DFT results

r²SCAN+D3(BJ) run on MoReS₂Te₂ [P-6m2] finished: DOS near E_F (about ±0.2 eV) = 0.276 states/eV per atom
GGA-PBE run on TiMoN₂ [Pmm2], in the CrMoN₂ lattice finished: DOS near E_F (about ±0.2 eV) = 0.070 states/eV per atom
GGA-PBE run on Na₅NiSO₂ [P4/mmm], (100) plane strained biaxially by +2%, remaining dimensions unchanged finished: DOS near E_F (about ±0.2 eV) = 0.613 states/eV per atom, spin polarisation in the vicinity of the Fermi level = -100 %, maximum spin magnetic moment on a single atom = 0.764 Bohr magnetons
AM05 run on ThPt₂Ge₂ [P4/nmm] finished: DOS near E_F (about ±0.2 eV) = 0.397 states/eV per atom
GGA-PBE run on PdCo2Si6 [P-3m1] finished: DOS near E_F (about ±0.2 eV) = 0.260 states/eV per atom
r²SCAN run on NbCrN₂ [Pmm2], uniaxial strain ∥ [001]: +1.2% finished: DOS near E_F (about ±0.2 eV) = 0.467 states/eV per atom, mean Fermi velocity ⟨v_F⟩ = 2.666 10⁵ m/s
PW91 run on LaAu [Cmcm] finished: DOS near E_F (about ±0.2 eV) = 0.728 states/eV per atom, mean Fermi velocity ⟨v_F⟩ = 4.398 10⁵ m/s
r²SCAN run on Hf₃Zr₂N₅ [R-3m], pressurized to 8 GPa finished: DOS near E_F (about ±0.2 eV) = 0.309 states/eV per atom
revPBE run on ZrWSiN [R3m] finished: DOS near E_F (about ±0.2 eV) = 0.610 states/eV per atom, mean Fermi velocity ⟨v_F⟩ = 3.540 10⁵ m/s
GGA-PBE run on InAl₅ [P2/m], uniaxial strain ∥ [001]: +1.2% (remark: doubtful) finished: DOS near E_F (about ±0.2 eV) = 0.367 states/eV per atom, strain energy = 1.030 meV per atom
GGA-PBE run on Ti₄SiGe₃ [Cm] finished: DOS near E_F (about ±0.2 eV) = 0.846 states/eV per atom
LDA run on ReSeTe [P-6m2] finished: DOS near E_F (about ±0.2 eV) = 0.984 states/eV per atom, maximum spin magnetic moment on a single atom = 0.000 Bohr magnetons
GGA-PBEsol run on BaAu₅ [P6/mmm] (remark: doubtful: the k-mesh, or the interpolation on it, may be too coarse) finished: DOS near E_F (about ±0.2 eV) = 0.431 states/eV per atom
GGA-PBE run on KIn₂CP [P4mm], -2.25% biaxial strain parallel to (110) (remark: doubtful) finished: DOS near E_F (about ±0.2 eV) = 0.147 states/eV per atom
PBE+D3(BJ) run on alpha-SnO finished: DOS near E_F (about ±0.2 eV) = 0.036 states/eV per atom, Voigt–Reuss–Hill shear modulus = 26.35 GPa, isotropic Young's modulus in the Voigt–Reuss–Hill (VRH) scheme = 65.45 GPa, elastic constant C11 = 93.85 GPa, elastic constant C12 = 82.65 GPa, elastic constant C13 = 14.49 GPa
GGA-PBE run on YNb [Cm], -3% uniaxial strain along [100] finished: DOS near E_F (about ±0.2 eV) = 1.232 states/eV per atom, strain energy = 3.430 meV per atom, uniaxial tensile stress (negative in compression) = -1.586 GPa
r²SCAN run on TaHfMoC₃ [P3m1], in the TaWMoC₃ lattice finished: DOS near E_F (about ±0.2 eV) = 0.364 states/eV per atom
PW91 run on B2 MgAg [Pm-3m] finished: DOS near E_F (about ±0.2 eV) = 0.294 states/eV per atom, mean Fermi velocity ⟨v_F⟩ = 12.81 10⁵ m/s, Voigt–Reuss–Hill shear modulus = 27.38 GPa, isotropic Young's modulus in the Voigt–Reuss–Hill (VRH) scheme = 72.00 GPa, elastic constant C11 = 80.17 GPa, elastic constant C12 = 57.06 GPa; vs experiment: C11 = 85.35 GPa (beta', single crystal, 200 K), C12 = 57.65 GPa (beta', single crystal, 200 K)
LDA run on SnSi₂CGe₂ [Imm2], -1% biaxial strain parallel to (001) (remark: doubtful: the k-mesh, or the interpolation on it, may be too coarse) finished: DOS near E_F (about ±0.2 eV) = 0.231 states/eV per atom
LDA run on Li₂GeMoSe₆ [R-3] finished: DOS near E_F (about ±0.2 eV) = 0.514 states/eV per atom
GGA-PBEsol run on TiCo₂Ni [P4/mmm], in the FeCo₂Ni lattice finished: DOS near E_F (about ±0.2 eV) = 0.989 states/eV per atom, mean Fermi velocity ⟨v_F⟩ = 2.439 10⁵ m/s, spin polarisation in the vicinity of the Fermi level = -28.92 %, maximum spin magnetic moment on a single atom = 0.735 Bohr magnetons
r²SCAN run on NbO₂ [Fm-3m], pressurized to 6 GPa finished: DOS near E_F (about ±0.2 eV) = 1.154 states/eV per atom, mean Fermi velocity ⟨v_F⟩ = 1.896 10⁵ m/s
r²SCAN run on Nb2W3 [C2/m] finished: DOS near E_F (about ±0.2 eV) = 0.473 states/eV per atom
LDA run on Sn₄S₂SeTe [Pm], in the Ge₄S₂SeTe lattice finished: DOS near E_F (about ±0.2 eV) = 0.089 states/eV per atom